Simulation summary

| Compound | Space group | Method | Remark | Mixing energy relative to V9Se8 and V9Te8 in the P1 structure [meV per atom] |
|---|---|---|---|---|
| V9Te7Se | #1 | MACE-MPA-0 (machine-learned potential) | doubtful: the cells may differ in a second way, such as a distortion that only some of them made, so their differences needn't come from the stated change | 3.959 |
| V9Te5Se3 | P1 | DFT-LDA | doubtful: it includes the strain energy of another functional's geometry | 28.66 |